Calculated properties

formula & system & functional & remark & result \\
\hline
3C-SiC (F-43m) with Ga on 1.56% of the Si sites (7.6×10²⁰ cm⁻³) & periodic array of neutral dopants, at the undoped r2SCAN lattice & r²SCAN & not checked against measurements & SOC correction to E$_V$ − E$_F$ in a rigid-band model of the pristine host at equal hole density 0.005 eV \\
Fd-3m Si_(1−x)As_x with x = 1.56% (7.7×10²⁰ substitutional As atoms per cm³) & periodic dopants in the neutral charge state, lattice vectors of the r2SCAN-relaxed undoped host & r²SCAN & not checked against measurements & SOC-induced change in E$_F$ − E$_{CBM}$ (undoped host, rigid-band approximation, same electron concentration) 0.000 eV \\
3C-SiC crystal (F-43m) with 3.0×10²¹ aluminum atoms per cubic centimeter incorporated on 6.25% of its silicon sites & periodic dopants in the neutral charge state, lattice vectors of the r2SCAN-relaxed undoped host & r²SCAN & not checked against measurements & SOC correction to E$_V$ − E$_F$ in a rigid-band model of the pristine host at equal hole density 0.005 eV \\
InP (space group F-43m) doped with Cd to 1.2×10²¹ cm⁻³ (6.25% substitution of In) & periodically arranged neutral dopants, cell fixed to the undoped r2SCAN+rVV10 one & r²SCAN & not checked against measurements & SOC correction to E$_V$ − E$_F$ in a rigid-band model of the pristine host at equal hole density 0.029 eV \\
SnO2 (P42/mnm) with Cl on 1.04% of the O sites (5.7×10²⁰ cm⁻³) & periodic array of neutral dopants, at the undoped r2SCAN lattice, site symmetry mm2 & r²SCAN & not checked against measurements; another form is close in energy, and other methods may prefer it & SOC-induced change in E$_F$ − E$_{CBM}$ (undoped host, rigid-band approximation, same electron concentration) -0.001 eV \\
chlorine-doped SnO$_2$ (P42/mnm) with [Cl_O] = 8.6×10²⁰ cm⁻³ (1.56% of that sublattice) & periodic array of neutral dopants, at the undoped r2SCAN lattice, site symmetry mm2 & r²SCAN & not checked against measurements; another form is close in energy, and other methods may prefer it & SOC-induced change in E$_F$ − E$_{CBM}$ (undoped host, rigid-band approximation, same electron concentration) -0.001 eV \\
Te-doped Si$_3$Ge (P-4m2, 1.5×10²¹ cm⁻³, 4.17% of Si sites substituted) & ordered alloy, periodic array of neutral dopants, site beside 2 Si and 2 Ge, at the undoped r2SCAN lattice, site symmetry mm2 & r²SCAN & not checked against measurements; another form is close in energy, and other methods may prefer it & SOC-induced change in E$_F$ − E$_{CBM}$ (undoped host, rigid-band approximation, same electron concentration) 0.000 eV \\
3C-SiC crystal (F-43m) with 3.0×10²¹ antimony atoms per cubic centimeter incorporated on 6.25% of its carbon sites & periodic dopants in the neutral charge state, lattice vectors of the r2SCAN-relaxed undoped host & r²SCAN & not checked against measurements & SOC-induced change in E$_F$ − E$_{CBM}$ (undoped host, rigid-band approximation, same electron concentration) 0.000 eV \\
S-doped GaAs (F-43m, 6.9×10²⁰ cm⁻³, 3.12% of As sites substituted) & periodic dopants in the neutral charge state, lattice vectors of the r2SCAN-relaxed undoped host & r²SCAN & not checked against measurements & SOC-induced change in E$_F$ − E$_{CBM}$ (undoped host, rigid-band approximation, same electron concentration) -0.001 eV \\
GaAs (space group F-43m) doped with Si to 1.4×10²¹ cm⁻³ (6.25% substitution of Ga) & periodic dopants in the neutral charge state, lattice vectors of the r2SCAN-relaxed undoped host & r²SCAN & not checked against measurements & SOC-induced change in E$_F$ − E$_{CBM}$ (undoped host, rigid-band approximation, same electron concentration) -0.001 eV \\
bulk GaN (P63mc) in which sulfur occupies 2.78% of the nitrogen positions (impurity density 1.2×10²¹ cm⁻³) & periodic dopants in the neutral charge state, lattice vectors of the r2SCAN-relaxed undoped host & r²SCAN & not checked against measurements & SOC-induced change in E$_F$ − E$_{CBM}$ (undoped host, rigid-band approximation, same electron concentration) 0.000 eV \\
GaAs (F-43m) with Ge on 6.25% of the As sites (1.4×10²¹ cm⁻³) & periodic array of neutral dopants, at the undoped r2SCAN lattice & r²SCAN & not checked against measurements & SOC correction to E$_V$ − E$_F$ in a rigid-band model of the pristine host at equal hole density 0.102 eV \\
Fd-3m Si_(1−x)Ga_x with x = 0.463% (2.3×10²⁰ substitutional Ga atoms per cm³) & periodic dopants in the neutral charge state, lattice vectors of the r2SCAN-relaxed undoped host & r²SCAN & not checked against measurements & SOC correction to E$_V$ − E$_F$ in a rigid-band model of the pristine host at equal hole density 0.015 eV \\
ZnO (P63mc) with Ge on 2.08% of the Zn sites (8.8×10²⁰ cm⁻³) & periodic array of neutral dopants, at the undoped r2SCAN lattice & r²SCAN & not checked against measurements & SOC-induced change in E$_F$ − E$_{CBM}$ (undoped host, rigid-band approximation, same electron concentration) 0.000 eV \\
SiGe (space group F-43m) doped with Sb to 1.5×10²¹ cm⁻³ (6.25% substitution of Ge) & chemically ordered alloy, periodic neutral impurities, r2SCAN lattice of the undoped host & r²SCAN & not checked against measurements & SOC-induced change in E$_F$ − E$_{CBM}$ (undoped host, rigid-band approximation, same electron concentration) 0.000 eV \\
3C-SiC (F-43m) with Sb on 6.25% of the Si sites (3.0×10²¹ cm⁻³) & periodic array of neutral dopants, at the undoped r2SCAN lattice & r²SCAN & not checked against measurements & SOC-induced change in E$_F$ − E$_{CBM}$ (undoped host, rigid-band approximation, same electron concentration) 0.000 eV \\
heavily arsenic-doped 4H-SiC (P6_3mc) with 0.781% silicon-site substitution (3.8×10²⁰ cm⁻³) & periodic array of neutral dopants, site beside 4 C (quasi-cubic), at the undoped r2SCAN lattice, site symmetry 3m & r²SCAN & not checked against measurements; another form is close in energy, and other methods may prefer it & SOC-induced change in E$_F$ − E$_{CBM}$ (undoped host, rigid-band approximation, same electron concentration) 0.000 eV \\
P-doped SiGe (F-43m, 2.2×10²⁰ cm⁻³, 0.926% of Ge sites substituted) & chemically ordered alloy, periodic neutral impurities, r2SCAN lattice of the undoped host & r²SCAN & not checked against measurements & SOC-induced change in E$_F$ − E$_{CBM}$ (undoped host, rigid-band approximation, same electron concentration) 0.001 eV \\
InAs (space group F-43m) doped with Si to 1.1×10²¹ cm⁻³ (6.25% substitution of As) & periodically arranged neutral dopants, cell fixed to the undoped r2SCAN+rVV10 one & r²SCAN & not checked against measurements & SOC correction to E$_V$ − E$_F$ in a rigid-band model of the pristine host at equal hole density 0.102 eV \\
bulk ZnO (P63mc) in which yttrium occupies 2.78% of the zinc positions (impurity density 1.2×10²¹ cm⁻³) & periodic dopants in the neutral charge state, lattice vectors of the r2SCAN-relaxed undoped host & r²SCAN & not checked against measurements & SOC-induced change in E$_F$ − E$_{CBM}$ (undoped host, rigid-band approximation, same electron concentration) 0.001 eV \\
4H-SiC (P63mc) with N on 0.781% of the C sites (3.8×10²⁰ cm⁻³) & periodic array of neutral dopants, site beside 4 Si (hexagonal), at the undoped r2SCAN lattice, site symmetry 3m & r²SCAN & not checked against measurements; another form is close in energy, and other methods may prefer it & SOC-induced change in E$_F$ − E$_{CBM}$ (undoped host, rigid-band approximation, same electron concentration) 0.000 eV \\
β-Ga2O3 (C2/m) with Ce on 8.33% of the Ga sites (3.2×10²¹ cm⁻³) & periodic array of neutral dopants, site beside 6 O, at the undoped r2SCAN lattice & r²SCAN & not checked against measurements; dopant states pin the Fermi level, so the carrier count is an estimate & SOC-induced change in E$_F$ − E$_{CBM}$ (undoped host, rigid-band approximation, same electron concentration) 0.000 eV \\
heavily Mg-doped GaN (P6₃mc) at a doping level of 9.2×10²⁰ cm⁻³ (2.08% of Ga replaced) & periodic dopants in the neutral charge state, lattice vectors of the r2SCAN-relaxed undoped host & r²SCAN & not checked against measurements & SOC correction to E$_V$ − E$_F$ in a rigid-band model of the pristine host at equal hole density 0.002 eV \\
SiGe (F-43m) with In on 3.12% of the Ge sites (7.3×10²⁰ cm⁻³) & ordered alloy, periodic array of neutral dopants, at the undoped r2SCAN lattice & r²SCAN & not checked against measurements & SOC correction to E$_V$ − E$_F$ in a rigid-band model of the pristine host at equal hole density 0.055 eV \\
Cd-doped GaAs (F-43m, 6.9×10²⁰ cm⁻³, 3.12% of Ga sites substituted) & periodic dopants in the neutral charge state, lattice vectors of the r2SCAN-relaxed undoped host & r²SCAN & not checked against measurements & SOC correction to E$_V$ − E$_F$ in a rigid-band model of the pristine host at equal hole density 0.097 eV \\
3C-SiC (F-43m) with Al on 0.926% of the Si sites (4.5×10²⁰ cm⁻³) & periodic array of neutral dopants, at the undoped r2SCAN lattice & r²SCAN & not checked against measurements & SOC correction to E$_V$ − E$_F$ in a rigid-band model of the pristine host at equal hole density 0.004 eV \\